DFT results

InCl$_3$ adsorbate on a bare silicon (100) substrate, p(2×2) buckled-dimer surface, associative (non-dissociative) adsorption at 0.85 nm⁻² | RPBE-D3//r2SCAN+rVV10 (remark: the same calculation in r2SCAN+rVV10 missed its lab check; partly dissociated, with a bond stretched by over 18%; counts from the monomer, though the vapour can be largely dimers; at best metastable, as a reacted form is lower in r2SCAN+rVV10) | adsorbate binding energy E$_b$ (more negative = stronger binding) -2.95 eV
amorphous Ta2O5 with 4.7 OH per nm², full inhibitor layer of 3-hexyne (bound by hexyne + H* → C6H11*), 1.27 nm² cell, 3.1 molecules per nm² | r2SCAN+rVV10 (remark: one patch of a glass that a learned potential made; the slab has a lower form; this layer may not form) | largest opening diameter after removal of the most weakly bound molecule 3.7 Å | vdW surface coverage fraction 0.94 | largest opening diameter 1.1 Å | mean z$_{top}$ of the molecules above the surface 3.9 Å
CH3CHCH2 adsorbed on Mo(321) | rev-vdW-DF2 (remark: this method missed its lab check) | adsorption energy ΔE$_{ads}$ (exothermic negative) -1.77 eV | formation energy relative to CH$_4$(g) and H$_2$(g) 1.06 eV
hexagonal moly disilicide, Li interstitial defect (Li$_{\mathrm{i}}$) | HSE06 + a hydrogenic model with r2SCAN's band mass (remark: an unsure finite-size correction; a lower state may be missing; this method missed its lab check) | donor level (+1/0) above E$_v$ 0.54 eV | donor ionization energy (+1/0) 0.00 eV
surface reaction Si$_3$H$_8$* + Cl* → SiH$_3$SiH$_2$SiH$_2$* + HCl* on the Ru/Si-terminated (110) surface of CsCl-type RuSi | r2SCAN+rVV10//rev-vdW-DF2 (remark: the same calculation in rev-vdW-DF2 missed its lab check; an adsorbate has partly split) | activation energy relative to the separately adsorbed reactants 1.08 eV
adsorbate-free W (110) facet, Cl atom (in Cl2HSi; bonded to Si) of reacted SiHCl3 (split into Cl2HSi (on W) and Cl (on W)), coverage = 0.88/nm2 | r2SCAN+rVV10 (remark: other products may be lower) | Cl-Si bond distance 2.06 Å | vertical position with respect to the top non-H surface atom prior to adsorption 3.8 Å
Zr$_2$Al$_3$ (#43), geometry optimized at the r²SCAN level, axis convention c < a < b | PBEsol + Boltzmann transport with a constant relaxation time (remark: the same calculation in r2SCAN missed its lab check on Hall coefficients for a constant mean free path; so anisotropic that a polycrystal's value can lie far from the mean) | ordinary Hall coefficient for B ∥ a and ω$_{cτ}$ ≪ 1 at 295 K (R$_H$ < 0 for electrons) 3.83 ×10⁻¹⁰ m³/C | weak-field ordinary Hall coefficient at 295 K with the magnetic field along the b axis 3.14 ×10⁻¹⁰ m³/C | R$_H$ (ordinary, B → 0, B ∥ c, T = 295 K, negative if electron-like) 5.48 ×10⁻¹⁰ m³/C | orientationally averaged weak-field ordinary Hall coefficient at 295 K 4.15 ×10⁻¹⁰ m³/C
elementary step SiHF$_3$* → SiHF$_2$* + F* on the Si-terminated (011) surface of IrSi (axes b < a < c) | harmonic transition-state theory on RPBE//rev-vdW-DF2 (remark: the path may rise further; only an estimate, as no saddle converged; further bonds break past the saddle) | log10 of the reverse rate coefficient in s⁻¹ per surface site at 300 °C, for unit coverages of the reacting species -0.5 | base-10 logarithm of the reactive sticking coefficient at 300 °C -7.5
zinc blende ZnO with uncompensated vacancies on 2.08% of the O sites, Zn$_{48}$O$_{47}$ supercell, zero stress | GGA-PBEsol (remark: not checked against measurements) | a-axis length 4.533 Å
gas-phase reaction RuH2(PF3)4 → RuH2(PF3)3 + PF3 | rev-vdW-DF2//PBE0-D3(BJ) (remark: the same calculation in ωB97M-V missed its lab check) | 298 K enthalpy of reaction 169.6 kJ mol⁻¹
vacuum-separated Hf$_{0.5}$Zr$_{0.5}$O$_2$ (111) slab containing 5 cation planes and constructed from the non-centrosymmetric orthorhombic structure (space group Pca2_1), polar axis along c, alternating Hf/Zr layers, 3 F⁻ added to the positive face and 3 F substituted for O on the negative face per 1×2 cell (91 Å²) | PBEsol on r2SCAN+rVV10 geometries (remark: not checked against measurements; includes the effect of the field from its faces' net charge) | surface excess energy per unit area, averaged over the top and bottom surfaces and referenced to the crystal and free HF and H$_2$O at 0 K 0.645 J/m² | relative energy (references: monoclinic P21/c bulk, free HF and free H$_2$O, 0 K) 237.9 meV per cation | reaction energy per pair of surface charges added to the bare film, consuming HF and releasing H$_2$O (negative = favorable) -2.664 eV
dimolybdenum nitride (Mo$_2$N) (#141), tantalum impurity atoms dissolved, element-rich limits at μ$_i$ = μ$_i$(pure element) or where a vacancy formation energy reaches zero, other compounds neglected | r²SCAN (remark: this method missed its lab check; the host's order may not be its lowest; the perfect host can distort, which makes this less sure; this route is in doubt) | equilibrium activation energy for diffusion by the Mo vacancy mechanism, relative to its most stable site (Mo-rich limit) 2.66 eV | equilibrium activation energy for diffusion by the Mo vacancy mechanism, relative to its most stable site (N-rich limit) 2.64 eV